Formula & Space group & System & Method & Remark & Work function Φ [eV] \\
\hline
HfZrVS6 & - & Ta substituting for V in a sheet, 1 in 4 & HSEsol & doubtful: this k-mesh is coarse for a metal & 6.14 \\
(001)-oriented orthorhombic Ti$_3$MoPt surface & Cmcm & 6.6 Å film & DFT-LDA & - & 4.24 \\
(100)-oriented tetragonal HfZrAg surface & I4mm & 4.8 Å film & DFT-LDA & - & 3.92 \\
(11$\bar{2}$0)-oriented rhombohedral SrPdNiZn surface & R3m & 6.4 Å film & DFT-LDA & - & 3.33 \\
(100)-oriented tetragonal Nb$_4$Mo surface & I4/m & 10.9 Å film & optB88-vdW & - & 3.58 \\
(10$\bar{1}$0)-oriented hexagonal Mg$_3$La$_3$AuIn$_2$ surface & P$\bar{6}$2m & 19.9 Å film & DFT (r2SCAN) & - & 2.92 \\
(110)-oriented tetragonal Co$_3$Ga$_2$Al surface & P4/mmm & 4.0 Å film & DFT (r2SCAN) & - & 4.56 \\
HfCoGe & Pnma & (100) surface, 12.8 Å film & DFT (PBEsol) & - & 4.78 \\
(100)-oriented orthorhombic Ni$_3$Sn$_2$Sb surface & Cmcm & 5.9 Å film & hybrid DFT (HSE06) & doubtful & 4.44 \\
PtTa$_2$S$_2$Se$_4$ & - & phosphorus incorporated on the selenium sublattice (3-fold site) in a sheet, 25% P & hybrid DFT (HSE06) & doubtful & 5.81 \\
(110)-oriented tetragonal WAs surface & I4$_1$md & 4.7 Å film & DFT (PBEsol) & - & 4.76 \\
(100)-oriented monoclinic Pd$_4$AgSn surface & C2/m & 12.6 Å film & hybrid DFT (HSE06) & - & 4.44 \\
(010)-oriented orthorhombic CaMgNi$_2$In$_4$ surface & Amm2 & 8.4 Å film & hybrid DFT (HSE06) & - & 3.80 \\
(110)-oriented monoclinic Rh$_2$CoSe$_6$ surface & C2/m & 14.3 Å film & HISS & - & 5.57 \\
(110)-oriented tetragonal RuPt$_3$ surface & P4/mmm & 9.7 Å film & MS-B86bl & - & 5.40 \\
(0001)-oriented trigonal RhPd surface & P$\bar{3}$m1 & 8.9 Å film & DFT-LDA & - & 5.41 \\
Cu$_2$TiTe$_3$ & - & iodine incorporated on the tellurium sublattice (next to 3 Cu and 2 Ti) in a sheet, 5.56% I & r2SCAN+SOC & doubtful & 4.28 \\
Ca2PdAu & Fm-3m & (110) surface, 5.0 Å film & hybrid DFT (HSE06) & - & 2.59 \\
(11$\bar{2}$0)-oriented rhombohedral TiTaNb$_2$C$_3$ surface & R3m & 6.2 Å film & DFT (r2SCAN) & - & 3.50 \\
(101)-oriented tetragonal Ir$_3$Ge surface & I4/mcm & 8.8 Å film & r2SCAN+SOC & - & 5.00 \\
MgGa$_2$ & - & film with its surfaces parallel to the (0001) planes, about 10 Å thick, with Al for the outermost Ga & DFT (r2SCAN) & - & 4.47 \\
AgTl2VCl6 & - & (10-10) film, about 12 Å thick (on the ordered crystal's own axes), with Br for the outermost Cl & DFT (PBEsol) & - & 4.97 \\
(11$\bar{2}$0)-oriented rhombohedral Sc$_4$Pt$_2$AuAg surface & R$\bar{3}$m & 7.0 Å film & DFT (PBEsol) & - & 3.63 \\
(101)-oriented tetragonal Zr$_4$AuAs surface & P4/mcc & 6.3 Å film & HSE12s+SOC & - & 3.55 \\
VSiO3 & - & (001) film, about 10 Å thick (on the ordered crystal's own axes), with S for the outermost O & DFT (PBEsol) & - & 3.81 \\
(110)-oriented cubic BaSrIn surface & F$\bar{4}$3m & 14.4 Å film & DFT-LDA & - & 2.89 \\
(100)-oriented orthorhombic Ir$_2$Si surface & Pnma & 5.3 Å film & DFT (PBEsol) & - & 5.18 \\
(010)-oriented orthorhombic AgCuAu$_2$Sn$_2$ surface & Cmme & 13.3 Å film & DFT-LDA & - & 4.66 \\
La5Ga4Al & P4/mmm & (101) surface, 10.9 Å film & hybrid DFT (HSE06) & - & 3.18 \\
(11$\bar{2}$0)-oriented rhombohedral Ti$_2$GaN surface & R3m & 5.9 Å film & BEEF-vdW & - & 3.52 \\
Li3SmBi2 & P-3m1 & (11-20) surface, 4.7 Å film & DFT (PBEsol) & - & 3.74 \\
Zr2TiN & Immm & (100) surface, 8.2 Å film & r2SCAN+SOC & - & 2.80 \\